crystal; symmetry; theory; K0 [GPa]
Co4La2SiGeN2; Amm2; DFT-r2SCAN; 147
Li4K2SbAs; Pmm2; AM05; 18
Bi2GaAlO8; Immm; DFT-r2SCAN; 186
ordered Sr0.5Ca0.5N2; C2; DFT-HSE06; 61